Computed values

We ran HSE06 on the neutral V_Fe defect (site 2 of 2) in angelellite (Fe4As2O11) (34-atom simulation cell) (remark: not the ground state) and found that its average displacement of first-nearest-neighbor atoms away from the defect site is 0.146 Å and its maximum host-atom displacement Δr_max is 0.234 Å.
When a (101)-oriented film of molybdenum disilicide (~12 Å thick, outermost Si replaced by As) is calculated with TM, the mean density of states in a window of roughly ±0.2 eV centred on EF is 0.207 states/eV per atom.
We ran r2SCAN+rVV10 on the (110) surface plane of K2NiO2 (I4/mmm) (5.5 Å slab) and found that its electron affinity is 2.32 eV.
We ran r2SCAN+D4 on the (101) surface plane of Ag4Al (I4/m) (10.2 Å slab) and found that its specific surface energy is 1.36 J m-2.
We ran LAK on Sn5Se6 (C2/m) and found that its mean density of states in a window of roughly ±0.4 eV centred on EF is 0.361 states/eV per atom.
We ran MVS on a nanosheet of TaMoS3Se (Cm) (2L) (remark: doubtful) and found that its work function φ is 6.07 eV.
We ran PBEsol on LiAgCu16 (C2/m) and found that its longitudinal sound velocity vl (polycrystalline) is 4.943 km s⁻¹, its transverse elastic wave velocity in the polycrystal is 2.413 km s⁻¹ and its θD^el is 355.7 K.
We ran r2SCAN on the (110) surface of CdTe (P42/mnm) (8.4 Å film) and found that its work function φ is 4.76 eV. In experiments on CdTe (F-43m), the work function is 5.7 eV.
When the Sb_Sn defect in SnZrBr6 (C2/m) (1/4 substitution) is calculated with rVV10, the total spin magnetic moment of the cell is 1 μ_B and the largest atomic spin magnetic moment is 0.440 μ_B.
When the neutral N_i defect in Ti6N5 (C2/m) (in the nitrogen-rich limit, using a cell of 33 atoms) is calculated with rev-vdW-DF2 (remark: doubtful: it includes the strain energy of another functional's geometry), the E_form is -2.74 eV.
We ran r2SCAN+D3(BJ) on In2Ga6AsSe7 (P1) (middle pair) (remark: doubtful: the reference from which the result counts may be unsound) and found that its pair interaction energy E_int (negative values indicate attraction) is -0.114 eV.
We ran PBEsol on V4CrW (P2/m) and found that its calculated band-gap energy is 0.00 eV.